DFT results

MgBe2Te2Se [P3m1]
functional: r²SCAN+rVV10
E_form: -0.8 eV/atom

ZnSF2 [R3]
functional: DFT (r2SCAN)
E_form: -1.8 eV/atom

Sr3CuAsTe2 [P6_3/mmc]
functional: r²SCAN+rVV10
E_form: -1.5 eV/atom

CsGaS2-mC16
functional: r²SCAN+rVV10
E_form: -1.3 eV/atom

Lu2Ac3Al3O12 [Ia-3d]
functional: DFT (r2SCAN)
E_form: -3.6 eV/atom

Zr6Pd2Zn [I4/mmm]
functional: DFT (r2SCAN)
E_form: -0.4 eV/atom

Zr5PdGe2 [Cmcm]
functional: DFT (r2SCAN)
E_form: -0.7 eV/atom

Ca12Te4O25 [P1]
functional: DFT (r2SCAN)
E_form: -2.5 eV/atom

LiCaB9 [C2/m]
functional: DFT (r2SCAN)
E_form: -0.4 eV/atom

Zn5I2O12 (zinc orthoperiodate) [P312]
functional: DFT (r2SCAN)
E_form: -0.9 eV/atom

NiCu2Zn [P4/mmm]
functional: DFT (r2SCAN)
E_form: -0.1 eV/atom

Ir2TiAl [I4/mmm]
functional: DFT (r2SCAN)
E_form: -1.0 eV/atom